{"compound": "orthorhombic AlGa4P4Sb", "space_group": "Imm2, no. 44", "system": "-3% (001) biaxial strain", "method": "DFT-HSE06", "computed band gap [eV]": 0.94}
{"compound": "tetragonal BaO2", "space_group": "I4/mmm", "system": "+3% shear strain between [001] and [110]", "method": "DSH", "remark": "doubtful: differences from other cells or methods may come from unequal k-meshes, smearings or other settings", "computed band gap [eV]": 5.46}